First-principles data

DFT (r2SCAN) predicts that YZnSi (P6₃/mmc) has an average interband contribution to Im(ε) in the 800–2500 nm range of 16.
DFT (r2SCAN) predicts that MgZrPd₆ (P4/mmm) has an average interband contribution to Im(ε) in the 800–2500 nm range of 17.
DFT (r2SCAN) predicts that FePt₂ (Cmcm) has an average interband contribution to Im(ε) in the 800–2500 nm range of 45.
DFT (r2SCAN) predicts that TiPdPt14 (P4/mmm) has an average interband contribution to Im(ε) in the 800–2500 nm range of 74.
DFT (r2SCAN) predicts that La2RuGe3 (Fmmm) has an average interband contribution to Im(ε) in the 800–2500 nm range of 27.
DFT (r2SCAN) gives Sc₂Pd₉Cu (P4/mmm) an average interband contribution to Im(ε) in the 800–2500 nm range of 33.
DFT (r2SCAN) predicts that ScInAl2 (P4/mmm) has an average interband contribution to Im(ε) in the 800–2500 nm range of 15.
DFT (r2SCAN) gives Zr₄AlSi (P4/mcc) an average interband contribution to Im(ε) in the 800–2500 nm range of 33.
DFT (r2SCAN) gives In₄Sn₄Bi (I4/mmm) an average interband contribution to Im(ε) in the 800–2500 nm range of 84.
DFT (r2SCAN) gives Ti₃GaC (Pmmm) an average interband contribution to Im(ε) in the 800–2500 nm range of 23.
DFT (r2SCAN) predicts that La₂RuRh₃P₄ (P4̄m2) has an average interband contribution to Im(ε) in the 800–2500 nm range of 25.
DFT (r2SCAN) predicts that RuRh₈ (I4/mmm) has an average interband contribution to Im(ε) in the 800–2500 nm range of 88.
DFT (r2SCAN) gives Y₃Ni₂IrIn₃ (P6̄2m) an average interband contribution to Im(ε) in the 800–2500 nm range of 34.
DFT (r2SCAN) gives Ag₃Au₄In (I4/mmm) an average interband contribution to Im(ε) in the 800–2500 nm range of 37.
DFT (r2SCAN) predicts that MnNi4 (Immm) has an average interband contribution to Im(ε) in the 800–2500 nm range of 31.
DFT (r2SCAN) predicts that Rh₃PdGe₄ (Pm) has an average interband contribution to Im(ε) in the 800–2500 nm range of 15.